First-principles data

| Compound | Symmetry | Case | Theory | Result |
|---|---|---|---|---|
| ScPdNi<sub>4</sub> | F-43m, cubic | ε_[110] = +1.5%, uniaxial | PBEsol | lowest q = 0 optical phonon frequency ν<sub>opt</sub> (minus sign if imaginary) 120.1 1/cm |
| Mg2NbPd3 | P4/mmm | - | MACE-MPA-0 (machine-learned potential) | lowest q = 0 optical phonon frequency ν<sub>opt</sub> (minus sign if imaginary) 74.11 1/cm |
| TaMoRu3Pt3 intermetallic | No. 187 | - | PET-OMAD-S (machine-learned potential) | lowest q = 0 optical phonon frequency ν<sub>opt</sub> (minus sign if imaginary) 101.3 1/cm |
| HfZrN<sub>2</sub>O | I4mm, tetragonal | P = 12 GPa | r2SCAN | lowest q = 0 optical phonon frequency ν<sub>opt</sub> (minus sign if imaginary) 110.5 1/cm |
| BSeF | R3m, rhombohedral | - | LDA | lowest q = 0 optical phonon frequency ν<sub>opt</sub> (minus sign if imaginary) 200.4 1/cm |
| Pb<sub>4</sub>Ir<sub>2</sub>Pt<sub>2</sub>C<sub>3</sub>N | Fmmm, orthorhombic | - | r2SCAN | lowest q = 0 optical phonon frequency ν<sub>opt</sub> (minus sign if imaginary) -43.65 1/cm |
| BaSeI | Immm | on the lattice of BaTeI | PBEsol | lowest q = 0 optical phonon frequency ν<sub>opt</sub> (minus sign if imaginary) 36.79 1/cm; mean electronic dielectric constant ε<sub>∞</sub> 4.150; static refractive index n(0) averaged over directions 2.037 |
| ZrSnO<sub>4</sub> | Cmmm, orthorhombic | P = 8 GPa | PBEsol | lowest q = 0 optical phonon frequency ν<sub>opt</sub> (minus sign if imaginary) 72.91 1/cm |
| VPd | Pmma, orthorhombic | ε_[100] = +0.75%, uniaxial | HSE06 | lowest q = 0 optical phonon frequency ν<sub>opt</sub> (minus sign if imaginary) -214.7 1/cm |
| CuZr2 | C2/m | at 2.5 GPa | PBEsol | lowest q = 0 optical phonon frequency ν<sub>opt</sub> (minus sign if imaginary) 93.83 1/cm |
| Ta<sub>5</sub>W | C2/m, monoclinic | - | PET-MAD-S 1.6 (machine-learned potential) | lowest q = 0 optical phonon frequency ν<sub>opt</sub> (minus sign if imaginary) 90.24 1/cm |
| ordered Cd<sub>0.2</sub>Zn<sub>0.8</sub>S<sub>0.6</sub>Se<sub>0.4</sub> | R3m, rhombohedral | - | PBEsol | lowest q = 0 optical phonon frequency ν<sub>opt</sub> (minus sign if imaginary) 31.71 1/cm |
| WVO<sub>4</sub> | Imm2, orthorhombic | - | PBEsol | lowest q = 0 optical phonon frequency ν<sub>opt</sub> (minus sign if imaginary) 66.02 1/cm |
| CdIn2HfO6 | R3 | - | r2SCAN | lowest q = 0 optical phonon frequency ν<sub>opt</sub> (minus sign if imaginary) 103.5 1/cm; mean electronic dielectric constant ε<sub>∞</sub> 4.388; static refractive index n(0) averaged over directions 2.095; extraordinary minus ordinary refractive index -0.071 |
| Sr<sub>2</sub>Pt<sub>2</sub>Sn | Immm, orthorhombic | - | PET-OMat-S (machine-learned potential) | lowest q = 0 optical phonon frequency ν<sub>opt</sub> (minus sign if imaginary) 57.63 1/cm |
| AgMgCuSe<sub>2</sub> | P2/c, monoclinic | - | PBEsol | lowest q = 0 optical phonon frequency ν<sub>opt</sub> (minus sign if imaginary) -27.97 1/cm |